First-principles data

Crystal  Symmetry  System  Functional  Remark  Result
dissociation step *Mo(CO)(NO) → *Mo(CO) + *NO on the (110) facet of Mo  -  -  RPBE//rev-vdW-DF2  this method puts whole depositions too far uphill  reaction energy with each species adsorbed separately 0.39 eV
one Ir atom filling a single Cu vacancy 1.0 Å beneath the Al-terminated (001) facet of CuAl$_{2}$ (θ)  -  -  BEEF-vdW on rescaled rev-vdW-DF2 geometries  the same calculation in rev-vdW-DF2 missed its lab check on pure metals  ΔE$_{sub}$ (Ir from Ir(s), Cu to Cu(s)) -1.87 eV; E$_{segr}$ from a like site at 3.5 Å depth to this site (negative if exothermic) -0.15 eV
CF$_{2}$C(O)CC(CF$_{3}$)O on the (211) surface of iridium  -  -  RPBE//rev-vdW-DF2  the same calculation in rev-vdW-DF2 missed its lab check  formation energy relative to H$_{2}$O(g), CH$_{4}$(g), HF(g) and H$_{2}$(g) 10.86 eV
the reaction AlH(CH3)F* → Al(CH3)F* + H* on Al-terminated γ-TiAl(110)  -  -  optB88-vdW//rev-vdW-DF2  this method puts whole depositions too far uphill  reaction energy with each species adsorbed separately -0.46 eV
bare Ru(0001) slab  -  (ethylcyclopentadienyl)(pyrrolyl)ruthenium adsorbed on a full inhibitor layer of butanethiol (bound by BuSH → C4H9S* + ½ H2; 5.7 per nm²), less one molecule per cell,, 1.57 nm² cell  r2SCAN+rVV10  -  shortest nitrogen–hydrogen distance, from the molecule to an inhibitor 2.63 Å; height of the precursor Ru atom above the topmost heavy atom of the undisturbed layer 1.2 Å; q$_{Bader}$ of the adsorbed molecule 0.01 e
Al  Fm-3m  free-standing 0.59 nm diameter [111] nanowire, 12 atoms per repeat  RPBE on rescaled r2SCAN geometries  partly reconstructed from the ideal cut  smeared DOS at E$_{F}$ (Fermi level inside the gap) 0.0070 states/(eV atom)
amorphous In-Ga-Zn oxide (In:Ga:Zn = 1:1:2)  -  O atom (bonded to 2 Ga and 1 Zn; 3.19 Å from the defect) at interstitial H (charge -1; as a hydroxyl; nearest metals Ga at 2.5 Å, In at 2.7 Å, Ga at 2.8 Å, In at 3.0 Å and Zn at 3.1 Å)  HSE06 on r2SCAN geometries  such values missed their lab check; a learned potential made the glass; the structure isn't a minimum in HSE06; metals trap two of the electrons, and in HSE06 such forms are almost never as stable as charge +1; includes a lasting rearrangement of the glass  ¹⁷O quadrupole coupling constant (C_Q) 6.26 MHz
V_O in an o-phase Hf$_{0.5}$Zr$_{0.5}$O$_{2}$ MIM capacitor (TiN(111) electrodes, 5.6 added O per nm²)  -  6.3 Å from the electrode's outer plane at interface 1, in the orthorhombic Hf0.5Zr0.5O2, at a site bonded to 2 Hf + 2 Zr, 6.3×10¹³ per cm²  LAK  one site in one model  number of electrons transferred from the defect to the electrode (Bader) -0.78